Within r2SCAN+rVV10, the reaction C3H9Si* + H2 → C3H10Si + H* at a full inhibitor layer of (diethylamino)trimethylsilane (bound by SiMe3(NEt2) + H* → SiC3H9* + C4H11N; 0.7 per nm²) on methylated amorphous SiO2 (a model of SiOCH), with 2.8 Si-CH3 and 1.4 OH per nm² (1.45 nm² cell) (remark: this method missed its lab check on layers' densities and losses; one patch of a glass that a learned potential made; the slab may have a lower form) is found to have an activation barrier (from the adsorbed state) of 2.62 eV, a transition-state energy (relative to the separated reactants) of 2.55 eV, a reaction energy (from the separated reactants to the adsorbed products) of 0.91 eV, a reaction energy (from the separated reactants to the separated products) of 1.37 eV and a desorption energy of the gaseous product of 0.45 eV.
The reaction H(g) + SiH2Cl* → SiH2* + HCl(g) (abstraction by a radical) at a surface C atom on otherwise H-covered 4H-SiC(000-1) (a neighbouring C bears H, 0.98 nm² cell) was studied in rev-vdW-DF2//r2SCAN+rVV10 (remark: r2SCAN+rVV10 missed its lab check on barriers), where its activation barrier (from the adsorbed state) equals 0.37 eV, its transition-state energy (relative to the separated reactants) equals 0.27 eV, its reverse barrier (from the adsorbed products) equals 0.37 eV and its overall barrier (largest rise from any state to a later one, desorption included) equals 0.37 eV.
The ligand transfer F* + Sn(acac)2 → acac* + SnF(acac), which hands acac to a top In atom (originally bonded to 3 O and 3 F) on surface-fluorinated bixbyite In2O3(111) (F coverage: 3.4 atoms/nm²) (1.78 nm² cell) was studied in HSE06-D3(BJ)//r2SCAN+rVV10 (remark: r2SCAN+rVV10 missed its lab check on barriers; a higher saddle may lie on the way; a lower path may exist; the barrier may be largely the molecule's release from another site), where its activation barrier (from the adsorbed state) equals 0.93 eV, its transition-state energy (relative to the separated reactants) equals -0.65 eV and its reverse barrier (from the adsorbed products) equals 1.47 eV.
Within r2SCAN+rVV10, the reaction CH3* + H* → CH4(g) (recombinative desorption) at the two atoms of one dimer (Si-CH3 and Si-H) on otherwise Cl-terminated Si(001)-(2×1) (2.36 nm² cell) (remark: this method missed its lab check on barriers; the reference surface relaxed to a lower form) is found to have an activation barrier of 2.84 eV and a reverse barrier (from the adsorbed products) of 0.89 eV.
Within r2SCAN+rVV10, the reaction Ta(NMe2)5 → C10H29N5Ta* + H* (by C-H scission; Ta(NMe2)5 = pentakis(dimethylamido)tantalum) on pristine Ru(0001) (1.01 nm² cell) (remark: this method missed its lab check on barriers) is found to have an activation barrier (from the adsorbed state) of 0.25 eV and a transition-state energy (relative to the separated reactants) of -2.14 eV.
The reaction SiMe3(NMe2) → SiMe3* + NMe2* (SiMe3(NMe2) = (dimethylamino)trimethylsilane) on amorphous MoO3 with 4.1 OH per nm² (a model of molybdenum's native oxide) (1.46 nm² cell) was studied in HSE06-D3(BJ)//r2SCAN+rVV10 (remark: r2SCAN+rVV10 missed its lab check on barriers; a lower, reacted state exists; an electron probably moves on adsorption; one patch of a glass that a learned potential made; the adsorbed molecule is an ion), where its activation barrier (from the adsorbed state) equals 1.08 eV.
Within rev-vdW-DF2//r2SCAN+rVV10, the etch step *In + *OH + HF(g) + HF(g) → *In-F + HF(g) + H2O(g) (HF turning OH into H2O, with a second HF as the proton's relay, with its F going to In) on amorphous InGaZnO4 surface bearing 6.9 OH per square nanometre (1.16 nm² cell) (remark: not checked against measurements; a higher saddle may lie on the way; one patch of a glass that a learned potential made; the saddle covers only a later part of the step; the surface is metastable, as it has a lower form) is found to have an activation barrier (from the start of the path) of 0.12 eV, a transition-state energy (relative to the separated reactants) of -1.73 eV and an overall barrier (largest rise from any state to a later one, desorption included) of 1.39 eV.
Within HSE06-D3(BJ)//r2SCAN+rVV10, the reaction BuSH → SBu* + H* (by S-H scission; BuSH = butanethiol) on amorphous TiO2 with 4.1 OH per nm² (1.46 nm² cell) (remark: r2SCAN+rVV10 missed its lab check on barriers; one patch of a glass that a learned potential made) is found to have an activation barrier (from the adsorbed state) of 0.39 eV and a transition-state energy (relative to the separated reactants) of -0.87 eV.
Within RPBE//r2SCAN+rVV10, the reaction N-Hf(NH2)(NMe2)2* + NH3 → N-Hf(NH2)2(NMe2)* + HNMe2 (co-reactant's ligand exchange; following N-H* + Hf(NMe2)4 → N-Hf(NMe2)3* + HNMe2 and then N-Hf(NMe2)3* + NH3 → N-Hf(NH2)(NMe2)2* + HNMe2; the grafted Hf is bonded to one NH and one NH2 of the surface) on β-Si3N4(0001) with 6.0 NH2 and 6.0 NH per nm² (1.50 nm² cell) (remark: r2SCAN+rVV10 missed its lab check on barriers) is found to have an activation barrier (from the adsorbed state) of 0.72 eV, a transition-state energy (relative to the separated reactants) of 0.51 eV, a reverse barrier (from the adsorbed products) of 0.32 eV and an overall barrier (largest rise from any state to a later one, desorption included) of 0.72 eV.
Within r2SCAN+rVV10, the ligand transfer F* + Al(CH3)3 → CH3* + AlF(CH3)2, which hands CH3 to a top Zn atom (originally bonded to 5 F) on ZnF2(110) surface (1.65 nm² cell) (remark: this method missed its lab check on barriers; a lower path may exist; no saddle was found; the barrier may be largely the molecule's release from another site) is found to have an activation barrier (from the adsorbed state) of 1.94 eV.
Within RPBE//r2SCAN+rVV10, the etch step HBr(g) → Br (on 1 Ga) + H (on 1 O) (HBr splitting its H-Br bond, starting over Ga and O) on fluorinated β-Ga2O3(010), with 2.9 terminal F and 8.7 bridging F per nm² (1.37 nm² cell) (remark: not checked against measurements; the surface is metastable, as it has a lower form) is found to have an activation barrier (from the adsorbed state) of 0.53 eV, a transition-state energy (relative to the separated reactants) of 0.51 eV and a reverse barrier of 0.51 eV.
Within r2SCAN+rVV10, the reaction SiHCl(g) → SiHCl* (addition to dangling bonds; the Si atom bridges the two sites) at two bonded surface atoms (bare Ge and bare Ge) on H-terminated Si(110) except at the reaction site (1.25 nm² cell) (remark: this method missed its lab check on barriers; no saddle was found) is found to have an activation barrier (from the start of the path) of 0.00 eV.
The reaction MoOCl4 → MoOCl3* + Cl* on pristine Co(0001) (0.84 nm² cell) was studied in optB88-vdW//r2SCAN+rVV10 (remark: r2SCAN+rVV10 missed its lab check on barriers; a lower path may exist; its electronic state is in doubt; the adsorbed molecule has a nearly broken bond), where its activation barrier (from the adsorbed state) equals 0.17 eV.
The reaction Hthd → thd* + H* (by O-H scission; Hthd = 2,2,6,6-tetramethyl-3,5-heptanedione (enol)) on amorphous Al2O3 with 7.2 OH per nm² (2.22 nm² cell) was studied in rev-vdW-DF2//r2SCAN+rVV10 (remark: r2SCAN+rVV10 missed its lab check on barriers; one patch of a glass that a learned potential made; the slab has a lower form), where its activation barrier (from the adsorbed state) equals 0.85 eV and its transition-state energy (relative to the separated reactants) equals -0.42 eV.
The reaction MoCl5 → MoCl5* (between the inhibitors) at a full inhibitor layer of methanethiol (bound by MeSH → CH3S* + ½ H2; 6.2 per nm²), less one molecule per cell, on clean (100) surface of TiN (1.78 nm² cell) was studied in r2SCAN+rVV10 (remark: not checked against measurements; its electronic state is in doubt; the adsorbed precursor is ionized, so this holds only at about one per cell; the top may be a constrained point on the way into the layer), where its activation barrier (from the adsorbed state) equals 0.01 eV.
The reaction H2(g) + CH3* → H* + CH4(g) (exchange with a surface group; the molecule's H atom bonds to the surface group's C atom, and the rest of the molecule stays on the surface) at a surface Ga atom on GaN (11-20) surface, otherwise clean (a neighbouring N bears H, 1.14 nm² cell) was studied in RPBE//r2SCAN+rVV10 (remark: not checked against measurements; a state may be no true minimum), where its activation barrier (from the adsorbed state) equals 1.31 eV and its overall barrier (largest rise from any state to a later one, desorption included) equals 1.42 eV.
Within r2SCAN+rVV10, the etch step *ReCl + *Cl → ReCl2(g) (the Re is an adatom, and takes Cl from the terrace) on Re(0001) with 1.0 Cl per nm² on its terrace (1.05 nm² cell) (remark: not checked against measurements; a higher saddle may lie on the way) is found to have an activation barrier of 0.90 eV and a reverse barrier (from the adsorbed products) of 0.63 eV.
Within rev-vdW-DF2//r2SCAN+rVV10, the reaction O-H* + HfI4 → O-HfI3* + HI on a-HfO2 slab with 6.7 surface OH per nm² (1.19 nm² cell) (remark: r2SCAN+rVV10 missed its lab check on barriers; one patch of a glass that a learned potential made) is found to have an activation barrier (from the adsorbed state) of 0.67 eV and a transition-state energy (relative to the separated reactants) of -1.73 eV.
The reaction Hf(OiPr)4 → Hf(OiPr)3* + OiPr* (Hf(OiPr)4 = tetraisopropoxohafnium) on bare W(110) (1.48 nm² cell) was studied in RPBE//r2SCAN+rVV10 (remark: r2SCAN+rVV10 missed its lab check on barriers; a lower path may exist), where its activation barrier (from the adsorbed state) equals 0.33 eV and its transition-state energy (relative to the separated reactants) equals 0.32 eV.
The reaction B-C + H2O → B-OH + H-C of one molecule with one B-C bond in amorphous Si28B24N54C8H10 cell representing SiBCN with 8 at.% H (at the bond with the lowest transition state found) was studied in r2SCAN on r2SCAN+rVV10 geometries (remark: barely checked against measurements; the glass is a bond-switching model; this glass's gap and easiest reactions may be those of defects; probably about 0.2 eV too low, to judge by coupled cluster on molecules; the molecule may have easier ways to react), where its activation barrier (from the molecule's lowest state beside the bond) equals 0.98 eV.
Within RPBE//r2SCAN+rVV10, the reaction N-AlMeCl* + NH3 → N-AlCl(NH2)* + CH4 (co-reactant's ligand exchange; following N-H* + AlMe2Cl → N-AlMeCl* + CH4; the grafted Al is bonded to one N and one NH2 of the surface) on AlN(10-10) with NH2 on every surface Al and H on every surface N, one per atom (0.93 nm² cell) (remark: r2SCAN+rVV10 missed its lab check on barriers) is found to have an activation barrier (from the adsorbed state) of 1.48 eV, a transition-state energy (relative to the separated reactants) of 1.54 eV, a reverse barrier (from the adsorbed products) of 2.44 eV and an overall barrier (largest rise from any state to a later one, desorption included) of 1.54 eV.
Within rev-vdW-DF2//r2SCAN+rVV10, the reaction C6H6N* + H* → aniline at a full inhibitor layer of aniline (bound by aniline + OH* → C6H6N* + H2O; 2.3 per nm²) on m-ZrO2(-111) hydroxylated with 4.5 bridging OH nm⁻² (1.33 nm² cell) (remark: r2SCAN+rVV10 missed its lab check on layers' densities and losses) is found to have an activation barrier of 0.27 eV, a reaction energy (to the adsorbed products) of -0.18 eV, a reaction energy (to the separated products) of 1.35 eV and a desorption energy of the gaseous product of 1.53 eV.
The reaction Si-O + HF → Si-F + H-O of one molecule with one Si-O bond in amorphous MgSiO3 network (at one 1.59 Å bond picked for a low transition state, with the attacked Si bonded to 4 O, and the leaving O to 1 Si and 2 Mg at angles of 90° and 135° to the bond) was studied in r2SCAN on r2SCAN+rVV10 geometries (remark: barely checked against measurements; a learned potential made the glass; other bonds change too; probably about 0.2 eV too low, to judge by coupled cluster on molecules; the search is unsure in glasses with a metal; the highest of 2 saddles; includes the molecule's move from another atom, where it may react more easily; the attacked bond doesn't fully break), where its activation barrier (from the molecule's lowest state beside the bond) equals 0.79 eV.